First-principles data

Calculations on trigonal InGa3Se4 (P3m1) (+1% isotropic strain within the (0001) plane) with HSE06+D3(BJ) yield a computed band-gap energy of 1.14 eV.
With PBE, we obtain for Ba3CaP2O (P4/mmm) a calculated density of 3.656 g/cc, an average nearest-neighbor distance of 2.724 Å, a unit-cell parameter a of 4.534 Å, a unit-cell parameter c of 11.71 Å and an avg. NN distance at the Ca site (2 neighbors) of 2.691 Å.
Calculations on rhombohedral InBiCr2O6 (R3) with HSE06 yield a maximum atom-resolved spin moment of 2.912 μB.
Calculations on monoclinic GeSi11 (C2) with PET-OMAD-S (machine-learned potential) yield a lowest q = 0 optical phonon frequency ν_opt (minus sign if imaginary) of 112.2 cm-1.
Calculations on tetragonal ferrous chloride (P4_2/mnm) (-0.8% isotropic strain within the (001) plane) with PBE (remark: not the ground state) yield a unit-cell parameter a of 5.898 Å, a unit-cell parameter c of 3.603 Å, a calculated density of 3.359 g/cc, an average nearest-neighbor distance of 2.448 Å, a minimum distance from Cl to its nearest neighbors of 2.448 Å and a longest Cl bond length in the first coordination shell of 2.513 Å. Experimentally, unstrained FeCl2 (lawrencite, R-3m) has a density of 3.16 g/cm³ (specific gravity).
With r2SCAN, we obtain for Ba2TiSnO6 (Fm-3m) a computed minimum direct band gap of 3.232 eV.
Calculations on rhombohedral TiVO3 (R3c) with LDA (remark: not the ground state) yield a density of states N(E) averaged over approximately EF ± 0.2 eV of 0.555 states/eV per atom, a spin polarisation in the vicinity of the Fermi level of 54.30 % and a maximum atom-resolved spin moment of 1.032 μB.
With PBE, we obtain for HfZrTiN3 (Imm2) (-1.6% biaxial strain in the (001) plane) a longest Ti bond length in the first coordination shell of 2.216 Å and a (001) out-of-plane strain of 1.199 %.
With PBEsol, we obtain for BaSrNI (R3m) a lowest q = 0 optical phonon frequency ν_opt (minus sign if imaginary) of 57.29 cm-1, a one-third of the trace of the high-frequency dielectric tensor of 6.101 and a long-wavelength index of refraction (isotropic average) of 2.470.
Calculations on 2H-aluminum phosphide (-3.6% isotropic strain within the (11-20) plane) with LDA (remark: without LO-TO splitting) yield a maximum zone-center phonon frequency (no LO-TO splitting) of 460 cm-1.
Calculations on orthorhombic Y2Re4GaGeC2 (Amm2) with PET-OMat-S (machine-learned potential) yield an incompressibility of 185 GPa.
With revPBE+D3(BJ), we obtain for orthorhombic GeSiO4 (Cmmm) (-1.6% [100] uniaxial strain) an average electron effective mass of 0.35 m_e.
With PBE, we obtain for monoclinic Zr2FeSe2S2 (Cm) (-1% isotropic strain within the (001) plane) a cell volume per atom of 21.2 A^3/atom.
With PBE, we obtain for Pb2SnHfO6 (R3m) (-4.5% uniaxial strain along [11-20]) a cell volume per atom of 14.2 A^3/atom.
With PBEsol, we obtain for orthorhombic HfVB2 (Pmn2_1) a calculated density of 9.672 g/cc, an average nearest-neighbor distance of 2.070 Å, a unit-cell parameter a of 3.071 Å, a lattice parameter b of 6.078 Å, a unit-cell parameter c of 4.619 Å and an avg. NN distance at the V site (6 neighbors) of 2.270 Å.
With HSE06@PBE, we obtain for orthorhombic ZrHfO4 (Cmmm) a computed minimum direct band gap of 5.545 eV.
Calculations on trigonal Sn2TiS5Se (P3m1) with rev-vdW-DF2 yield a calculated density of 4.351 g/cc, an average nearest-neighbor distance of 2.557 Å, a unit-cell parameter a of 3.630 Å, a unit-cell parameter c of 17.55 Å and an avg. NN distance at the Ti site (6 neighbors) of 2.478 Å.
Calculations on orthorhombic Cr2Nb4Ge5 (Ibam) with PBE yield a total magnetic moment per atom of 0.00 μ_B/atom.
With PBEsol, we obtain for orthorhombic HfTiSi4 (Amm2) (+1% [100] uniaxial strain) a cell volume per atom of 15.0 A^3/atom.
Calculations on BiFeO3 (R3c) (-0.5% biaxial strain in the (0001) plane) with WC (remark: not the ground state) yield a total magnetic moment per atom of 0.62 μ_B/atom. Experimentally, BiFeO3 (perovskite) has a saturation moment per atom of 0.01 μB (in a saturating field, 5 K, weak ferromagnetism of canted antiferromagnet, epitaxial film, SQUID magnetometry).
Calculations on rhombohedral LiVO2 (R3m) with LDA (remark: doubtful) yield a formation energy per atom of -2.64 eV atom⁻¹.
With PBEsol, we obtain for hexagonal MnFeAs (P-62m) (+2% (0001) biaxial strain, out-of-plane dimension fixed) a total magnetic moment per atom of 1.45 μ_B/atom.
With TPSS, we obtain for rhombohedral yttrium orthoaluminate (R3m) a hole eff. mass (directional harmonic avg.) of 0.753 m_e.
With PBE, we obtain for hexagonal zinc oxide (P6_3mc) a cell volume per atom of 12.4 A^3/atom.